LDA predicts that a Bi dopant on a Se site (Bi_Se) (site 2 of 4) in TaW3Se8 in No. 25 (12.5% Bi substitution) has an electronic DOS in a window of about ±0.4 eV centered on the Fermi energy of 0.260 states/eV per atom.